| Formula | Case | Theory | Remark | Result |
|---|---|---|---|---|
| O + Tl system (two neutral atoms in free space) | lowest-energy state found, with respect to the isolated atoms | scalar-relativistic Hartree-Fock | not checked against measurements | E_int at R = 0.2 Å 10153.5 eV; E_int at R = 0.25 Å 6312.3 eV; E_int at R = 0.3 Å 4082.3 eV; E_int at R = 0.35 Å 2748.4 eV; E_int at R = 0.4 Å 1925.0 eV; E_int at R = 0.45 Å 1387.4 eV |
| Li + Tl system (two neutral atoms in free space) | lowest-energy state found, with respect to the isolated atoms | scalar-relativistic r²SCAN | not checked against measurements | E_int at R = 0.125 Å 9963.4 eV; E_int at R = 0.15 Å 7068.9 eV; E_int at R = 0.2 Å 3926.3 eV; E_int at R = 0.25 Å 2427.2 eV; E_int at R = 0.3 Å 1608.3 eV; E_int at R = 0.35 Å 1106.4 eV |